Computed values

Ge₂NbNi (P4/nmm), neutral Nb self-interstitial, 32-atom cell by r²SCAN -> near-Fermi-level density of states (DOS, window half-width ≈ 0.4 eV) 0.490 states/eV per atom, spin polarization ratio near the Fermi energy -14.31 %, maximum local spin moment 0.229 Bohr magnetons
Hf2Ta3Nb3C8 (C2/m), N substituting for C (next to 1 Hf, 2 Nb and 3 Ta), 12.5% N by r²SCAN -> near-Fermi-level density of states (DOS, window half-width ≈ 0.4 eV) 0.280 states/eV per atom
AgAu₂Pd₆ (C2/m) by HSEsol -> near-Fermi-level density of states (DOS, window half-width ≈ 0.4 eV) 0.727 states/eV per atom
L12 Fe₃Ga, Hg-on-Ga substitution, 12.5% Hg by HSE12 (remark: doubtful: the cells may be in different spin or electronic states, so their differences needn't come from the stated change) -> near-Fermi-level density of states (DOS, window half-width ≈ 0.4 eV) 0.356 states/eV per atom, spin polarization ratio near the Fermi energy -33.38 %, total spin magnetic moment of the cell 70.81 Bohr magnetons, maximum local spin moment 3.187 Bohr magnetons
Fe₇Ga₃ (P1̄), Sn-on-Ga substitution (next to 12 Fe), 1 in 9 by r²SCAN (remark: doubtful: the cells may differ in a second way, such as a distortion that only some of them made, so their differences needn't come from the stated change) -> near-Fermi-level density of states (DOS, window half-width ≈ 0.4 eV) 0.499 states/eV per atom, spin polarization ratio near the Fermi energy -29.64 %, total spin magnetic moment of the cell 52.8 Bohr magnetons, maximum local spin moment 2.703 Bohr magnetons
Ti12FeCo3 (C2/m) by r²SCAN -> near-Fermi-level density of states (DOS, window half-width ≈ 0.4 eV) 1.102 states/eV per atom, mixing energy relative to Ti₃Fe and Ti₃Co in the Immm structure 2.623 meV atom⁻¹
Ga₂GeSr₂ (C2/m), neutral Ge vacancy, 30-atom cell by r²SCAN -> near-Fermi-level density of states (DOS, window half-width ≈ 0.4 eV) 0.429 states/eV per atom
CHfSbZr (P6₃mc), neutral Sb self-interstitial, 32-atom cell by r²SCAN -> near-Fermi-level density of states (DOS, window half-width ≈ 0.4 eV) 0.398 states/eV per atom
Ta5WMo6 (Immm) by r²SCAN -> near-Fermi-level density of states (DOS, window half-width ≈ 0.4 eV) 0.599 states/eV per atom
CoIrMn₆ (P6̄m2), neutral Mn vacancy (site 2 of 2), 24-atom cell by optB88-vdW -> near-Fermi-level density of states (DOS, window half-width ≈ 0.4 eV) 1.243 states/eV per atom
Sr3Zn2Sn2 (Immm), neutral Sr vacancy (12-fold site), 35-atom cell by GGA-PBEsol -> near-Fermi-level density of states (DOS, window half-width ≈ 0.4 eV) 0.574 states/eV per atom
Cu₃Zr (C2/m), neutral Cu-on-Zr antisite (16-fold site), 36-atom cell by HISS -> near-Fermi-level density of states (DOS, window half-width ≈ 0.4 eV) 0.573 states/eV per atom
Al₂BaMgZn₂ (P3̄m1) by HSE06 -> near-Fermi-level density of states (DOS, window half-width ≈ 0.4 eV) 0.400 states/eV per atom
rock-salt indium phosphide (Fm3̄m), Te-on-In substitution, 1 in 27 by HSE06 (remark: doubtful) -> near-Fermi-level density of states (DOS, window half-width ≈ 0.4 eV) 0.316 states/eV per atom
C₃N₃Ti₄V₂ (P3m1), neutral C-on-N antisite (site 2 of 3), 48-atom cell by HSE06 (remark: doubtful: the cells may differ in a second way, such as a distortion that only some of them made, so their differences needn't come from the stated change) -> near-Fermi-level density of states (DOS, window half-width ≈ 0.4 eV) 0.316 states/eV per atom
Ir₂MoRu₄W (Amm2), neutral Ru-on-Ir antisite, 32-atom cell by r²SCAN -> near-Fermi-level density of states (DOS, window half-width ≈ 0.4 eV) 0.700 states/eV per atom
AgAl (P3m1), Zn-on-Al substitution (site 1 of 3), 16.7% Zn by LDA -> near-Fermi-level density of states (DOS, window half-width ≈ 0.4 eV) 0.305 states/eV per atom
Al₃Ti₂Zn (P6₃/mmc), neutral Al-on-Zn antisite, 36-atom cell by vdW-DF2 -> near-Fermi-level density of states (DOS, window half-width ≈ 0.4 eV) 0.669 states/eV per atom
AlB2-type niobium diboride (P6/mmm), Al-on-B substitution, 2.78% Al by GGA-PBEsol -> near-Fermi-level density of states (DOS, window half-width ≈ 0.4 eV) 0.338 states/eV per atom
Co₃Ta (P6₃/mmc) by SOGGA11 -> near-Fermi-level density of states (DOS, window half-width ≈ 0.4 eV) 1.106 states/eV per atom
Ga3Al2N2SbP2 (Cm) by HSE06 -> near-Fermi-level density of states (DOS, window half-width ≈ 0.4 eV) 0.071 states/eV per atom
Ba2NiAuAs2 (P-6m2) by MVS -> near-Fermi-level density of states (DOS, window half-width ≈ 0.4 eV) 0.578 states/eV per atom
Ge₃Mo₅ (C2/c), Bi-on-Ge substitution (next to 10 Mo), 1 in 12 by HSE06 -> near-Fermi-level density of states (DOS, window half-width ≈ 0.4 eV) 0.520 states/eV per atom
Ta3NbC4 (R-3m), N substituting for C (site 4 of 5), 12.5% N by GGA-PBEsol -> near-Fermi-level density of states (DOS, window half-width ≈ 0.4 eV) 0.340 states/eV per atom
Ga₃N₂Y₇ (P2/m) by LDA -> near-Fermi-level density of states (DOS, window half-width ≈ 0.4 eV) 0.473 states/eV per atom
Al₃Co₂Ni (P4/mmm), neutral N interstitial defect, 24-atom cell by HSE06 -> near-Fermi-level density of states (DOS, window half-width ≈ 0.4 eV) 0.305 states/eV per atom
SbSiV (P4/nmm) by optB86b-vdW -> near-Fermi-level density of states (DOS, window half-width ≈ 0.4 eV) 0.307 states/eV per atom
In₇Sn₃ (P6₃mc), Mg-on-In substitution (6-fold site), 1 in 28 by r²SCAN -> near-Fermi-level density of states (DOS, window half-width ≈ 0.4 eV) 0.448 states/eV per atom
IrSn₂ (Fm3̄m), Ti-on-Sn substitution, 1 in 16 by OFR2 -> near-Fermi-level density of states (DOS, window half-width ≈ 0.4 eV) 0.441 states/eV per atom
UAu2Al2 (Cmme), La substituting for U, 1 in 6 by GGA-PBEsol (remark: not the ground state) -> near-Fermi-level density of states (DOS, window half-width ≈ 0.4 eV) 1.483 states/eV per atom, spin polarization ratio near the Fermi energy 63.39 %, total spin magnetic moment of the cell 12.07 Bohr magnetons, maximum local spin moment 2.247 Bohr magnetons
Ba₂IrO₄ (I4/mmm) by GAM -> near-Fermi-level density of states (DOS, window half-width ≈ 0.4 eV) 0.513 states/eV per atom
Ca₂InPd (P4/mmm), Hg-on-In substitution, 1 in 8 by GGA-PBEsol -> near-Fermi-level density of states (DOS, window half-width ≈ 0.4 eV) 0.519 states/eV per atom